SevenNet-0 (machine-learned potential) run on FeAl [Pm-3m] finished: v_L (polycrystal) = 7.316 km s⁻¹, aggregate shear-wave velocity V_S = 3.951 km s⁻¹, Debye temperature from elastic constants = 576.3 K
DFT (PBEsol) run on AlGaInP3 [Cm] finished: v_L (polycrystal) = 5.928 km s⁻¹, aggregate shear-wave velocity V_S = 3.319 km s⁻¹, Debye temperature from elastic constants = 393.6 K